Formula, Space group, System, observed, Functional, Remark, Result
tetragonal Mg₂Ba₃As₂F₄ (107), I4/mmm, -, -, r2SCAN, -, surface energy 0.65 J/m²
trigonal Ge₅Sb₂Te₈, P3̄m1, -, -, r2SCAN+rVV10, -, volume 28.4 Å³ per atom
orthorhombic CuCaO₂, Cmmm, -, -, "r2SCAN+U with independent particles and r2SCAN+U's gap, where absorption reaches 1 per μm", "by direct transitions alone, 0.49 eV above the indirect gap", photon energy at which absorption reaches 1 per μm 1.86 eV
orthorhombic Al₃Ga₄Ge₁₄P₇, Pmm2, -, -, r2SCAN, -, volume 21.6 Å³ per atom
Sr2La3Nb3O14, P21, -, -, r2SCAN, -, energy of formation -3.38 eV per atom
monoclinic TiSi₃₉C₄₀, Pm, "wavelength: 355, thickness: 2000, diameter: 80, bias: 5, gap: G0W0, bands: semilocal", -, AMSET (on r2SCAN's bands), -, mobility of electrons in the photodiode 1304.1 cm²/(V s); mobility of holes in the photodiode 237.0 cm²/(V s)
Cs2AlOHF5, P21/c, -, -, r2SCAN+rVV10, -, net moment 0.00 μB per atom
spinel cadmium aluminate, -, "wavelength: 213, thickness: 1000, diameter: 30, bias: 2, gap: HSE06, bands: semilocal, hole mobility: 2", -, a device simulation on DFT inputs, with an input set by hand, mobility of holes in the photodiode 2.0 cm²/(V s)
Sn3GeS8, P-3m1, -, -, HSE06+D3, -, calculated least direct gap 2.15 eV; density 4.51 g/cm³; energy above competing phases 41 meV/atom
monoclinic GaCdBaF₇, C2/c, -, -, HSE06, -, calculated least direct gap 6.80 eV; density 5.29 g/cm³; energy above competing phases -3 meV/atom
orthorhombic Sn₅TeS₄, Pnma, -, -, r2SCAN, -, volume 27.5 Å³ per atom
hexagonal Ta₃ScO₆, P6̄2m, -, -, HSE06, -, calculated band gap 1.59 eV
pyrochlore Mn₂Lu₂O₇ (110), -, -, -, r2SCAN+U, may be polar, surface energy 1.70 J/m²
FeVO4, C2/m, "double counting: following, bands: pbesol, kelvin: 600, wavelength: 633", FeVO4 (P-1): optical gap 2.1 eV, PBEsol+DMFT at 600 K with no U on the anions, -, gap of the paramagnet in DMFT's optics 1.1 eV; reflectance at 633 nm by DMFT 23 %; absorption coefficient at 633 nm by DMFT 7.3 per μm; photon energy at which an insulator's absorption reaches 5 per μm by DMFT 1.8 eV; solar absorptance of a 200 nm film by DMFT 55 %
tetragonal AlAg₂BSe₄, I4̄, -, -, DD-RSH-CAM with spin-orbit coupling, -, calculated band gap 2.78 eV
NaAgZn4Sc2O8, R-3m, -, -, r2SCAN, -, density 5.16 g/cm³; energy above competing phases 9 meV/atom; cohesive energy 4.75 eV/atom
trigonal Rb₂Mo₃O₁₂Se, P31c, -, -, r2SCAN, -, energy of formation -1.99 eV per atom
C2HN3, P63/mcm, -, -, DD-r2SCANH, -, excess of the least direct gap over the band gap by DD-r2SCANH 0.01 eV
tetragonal Al₂GeSe, I4̄2d, -, -, HSE06, -, net moment 0.00 μB per atom
monoclinic beryllium diphosphide (BeP₂), P2₁/c, carriers: electrons, -, "PBEsol, with HSE06's band energies", not converged, "electron mobility from full matrix elements, along the best axis 870 cm²/(V s)"
hexagonal AgLiGe, P6₃/mmc, spin-orbit: if heavy, -, isotropic Eliashberg theory in r2SCAN, -, "superconducting temperature by isotropic Eliashberg theory in r2SCAN, with any correction for spin-orbit coupling 3.3 K"
orthorhombic SnAs₂, Pbam, "temperature: 900, bands: hse06, carriers: holes, doping: 19", -, phonons at Γ and the response to a field (r2SCAN+rVV10), -, "static permittivity, as AMSET was given it 15.9; polar phonon's effective energy 20 meV"
magnesium metasilicate post-perovskite, Cmcm, -, -, r2SCAN, -, net moment 0.00 μB per atom
orthorhombic AgCaO₂, Cmce, -, -, HSE06, -, calculated band gap 0.50 eV
cubic Ac₄As₃, Pm3̄m, -, -, r2SCAN+rVV10, -, net moment 0.00 μB per atom
trigonal HfGa₂S₄, P3m1, -, -, r2SCAN+rVV10, -, bulk modulus 37 GPa
monoclinic Ir₂Rh, C2/m, -, -, HSE06, -, calculated band gap 0.00 eV
LiTaCo2, Fm-3m, -, -, r2SCAN, -, volume 12.5 Å³ per atom
trigonal Mo₂WO₆, P3̄1m, -, -, r2SCAN+U, -, calculated least direct gap 2.02 eV; calculated band gap with spin-orbit coupling 1.65 eV
Se2S, C2, temperature: 300, -, r2SCAN+rVV10, -, lattice thermal conductivity in its best direction at 300 K by the Boltzmann equation in r2SCAN 3.80 W/(m K); mean lattice thermal conductivity with one isotope of each element at 300 K by the Boltzmann equation in r2SCAN 1.80 W/(m K); share of the heat-carrying phonons' scattering that is by four-phonon collisions at 300 K by the Boltzmann equation in r2SCAN 13.2 %; free path beyond which half of the heat is carried at 300 K by the Boltzmann equation in r2SCAN 10.6 nm; lattice thermal conductivity along a at 300 K by the Boltzmann equation in r2SCAN 0.89 W/(m K); lattice thermal conductivity along b at 300 K by the Boltzmann equation in r2SCAN 0.63 W/(m K)
Mn2TiO6, C2/m, -, -, "r2SCAN+U, with HSE06's ε∞", -, static permittivity 28.0
orthorhombic CdMg₂SeS₂, Cmc2₁, -, -, r2SCAN+rVV10, -, net moment 0.00 μB per atom